Computed values

AlN:In (50 cat%), layered hexagonal structure with the layers fixed flat, fully relaxed Al$_{24}$In$_{24}$N$_{48}$ supercell, one special quasi-random structure
functional: r²SCAN+rVV10
average Bader charge of Al: 2.50 e
average Bader charge of In: 1.62 e
average Bader charge of N: -2.06 e

Ca-Ta co-doped wurtzite AlN with 4.17% Ca and 2.08% Ta on the cation sites, fully relaxed Al$_{45}$Ca$_2$TaN$_{48}$ supercell, one special quasi-random structure
functional: r²SCAN+rVV10
average Bader charge of Al: 2.50 e
average Bader charge of Ca: 1.42 e
average Bader charge of Ta: 2.53 e
average Bader charge of N: -2.45 e

Li-Hf co-doped wurtzite AlN with 12.5% Li and 25% Hf on the cation sites, fully relaxed Al$_{30}$Hf$_{12}$Li$_6$N$_{48}$ supercell, one special quasi-random structure
functional: r²SCAN+rVV10
average Bader charge of Al: 2.49 e
average Bader charge of Li: 0.88 e
average Bader charge of Hf: 2.32 e
average Bader charge of N: -2.25 e

cubic rocksalt (B1) Al$_{0.75}$Sc$_{0.25}$N with zinc and silicon substituting 8.33% and 8.33% of the cations, respectively, fully relaxed Al$_{28}$Sc$_{12}$Si$_4$Zn$_4$N$_{48}$ supercell, one special quasi-random structure
functional: r²SCAN+rVV10
average Bader charge of Al: 2.53 e
average Bader charge of Sc: 1.89 e
average Bader charge of Zn: 1.15 e
average Bader charge of Si: 3.08 e
average Bader charge of N: -2.30 e

vacancy-compensated Al-doped Hf$_{0.5}$Zr$_{0.5}$O$_2$ in the antipolar Pbca structure, 6.25% Al on cation sites, 1.56% V_O on O sites, lattice-matched to the polar phase's (111) plane under +2% biaxial strain, own minimum-energy orientation, cation disorder from a single Hf$_{15}$Zr$_{15}$Al$_2$O$_{63}$ SQS
functional: r²SCAN+rVV10
average Bader charge of Al: 2.59 e
average Bader charge of Hf: 2.73 e
average Bader charge of Zr: 2.68 e
average Bader charge of O: -1.37 e

wurtzite AlN doped with Ca on 18.8% of cation sites and charge-compensated by vacancies on 6.25% of the N sites, fully relaxed Al$_{39}$Ca$_9$N$_{45}$ supercell, one special quasi-random structure
functional: r²SCAN+rVV10
average Bader charge of Al: 2.48 e
average Bader charge of Ca: 1.42 e
average Bader charge of N: -2.44 e

w-Al$_{0.75}$Sc$_{0.25}$N:Y with Y at 16.7% of cation sites, (0001) thin film under +3% biaxial strain, one quasirandom Al$_{28}$Sc$_{12}$Y$_8$N$_{48}$ supercell
functional: r²SCAN+rVV10
average Bader charge of Al: 2.48 e
average Bader charge of Y: 1.98 e
average Bader charge of Sc: 1.90 e
average Bader charge of N: -2.25 e

monoclinic HfO$_2$ (P21/c) alloyed with Al and Nb at 12.5% and 12.5% of the metal sites, respectively, fully relaxed Hf$_{24}$Al$_4$Nb$_4$O$_{64}$ supercell, one special quasi-random structure
functional: r²SCAN+rVV10
average Bader charge of Al: 2.60 e
average Bader charge of Hf: 2.72 e
average Bader charge of Nb: 2.88 e
average Bader charge of O: -1.36 e

antipolar orthorhombic HfO$_2$ (space group Pbca) in which aluminum and scandium substitute for 3.12% and 3.12% of the cations, respectively, and 1.56% of the oxygen sites are left empty to compensate, fully relaxed Hf$_{30}$AlScO$_{63}$ supercell, one special quasi-random structure
functional: r²SCAN+rVV10
average Bader charge of Al: 2.60 e
average Bader charge of Hf: 2.73 e
average Bader charge of Sc: 2.14 e
average Bader charge of O: -1.37 e

Ca-Zr codoped zincblende Al$_{0.75}$Sc$_{0.25}$N with 2.08% and 2.08% of the cations replaced, respectively, fully relaxed Al$_{34}$Sc$_{12}$ZrCaN$_{48}$ supercell, one special quasi-random structure
functional: r²SCAN+rVV10
average Bader charge of Al: 2.48 e
average Bader charge of Sc: 1.86 e
average Bader charge of Ca: 1.41 e
average Bader charge of Zr: 2.27 e
average Bader charge of N: -2.30 e

antipolar orthorhombic (Pbca) ZrO2 with Al on 12.5% of the cation sites and compensating vacancies on 3.12% of the O sites, stress-free, one quasi-random Zr28Al4O62 cell
functional: r²SCAN+rVV10
average Bader charge of Al: 2.59 e
average Bader charge of Zr: 2.68 e
average Bader charge of O: -1.38 e

monoclinic (P21/c) Hf0.5Zr0.5O2 with Al on 12.5% of the cation sites, Ce on 6.25% of the cation sites and compensating vacancies on 3.12% of the O sites, stress-free, one quasi-random Hf13Zr13Al4Ce2O62 cell
functional: r²SCAN+rVV10
average Bader charge of Al: 2.59 e
average Bader charge of Hf: 2.71 e
average Bader charge of Zr: 2.68 e
average Bader charge of Ce: 2.39 e
average Bader charge of O: -1.37 e

antipolar orthorhombic (Pbca) ZrO2 with Al on 6.25% of the cation sites and compensating vacancies on 1.56% of the O sites, clamped to the polar phase's (111) plane at 0% biaxial strain, in its own lowest orientation, one quasi-random Zr30Al2O63 cell
functional: r²SCAN+rVV10
average Bader charge of Al: 2.59 e
average Bader charge of Zr: 2.69 e
average Bader charge of O: -1.36 e

Ca-Hf codoped zincblende Al$_{0.75}$Sc$_{0.25}$N with 2.08% and 2.08% of the cations replaced, respectively, fully relaxed Al$_{34}$Sc$_{12}$HfCaN$_{48}$ supercell, one special quasi-random structure
functional: r²SCAN+rVV10
average Bader charge of Al: 2.48 e
average Bader charge of Sc: 1.86 e
average Bader charge of Ca: 1.41 e
average Bader charge of Hf: 2.30 e
average Bader charge of N: -2.30 e

rock salt Al0.83Sc0.17N with Gd on 8.33% of the cation sites, stress-free, one quasi-random Al36Sc8Gd4N48 cell
functional: r²SCAN+rVV10
average Bader charge of Al: 2.52 e
average Bader charge of Sc: 1.89 e
average Bader charge of Gd: 1.87 e
average Bader charge of N: -2.36 e

vacancy-compensated Al-doped HfO$_2$ in the antipolar Pbca structure, 6.25% Al on cation sites, 1.56% V_O on O sites, lattice-matched to the polar phase's (111) plane under +3% biaxial strain, own minimum-energy orientation, cation disorder from a single Hf$_{30}$Al$_2$O$_{63}$ SQS
functional: r²SCAN+rVV10
average Bader charge of Al: 2.59 e
average Bader charge of Hf: 2.73 e
average Bader charge of O: -1.38 e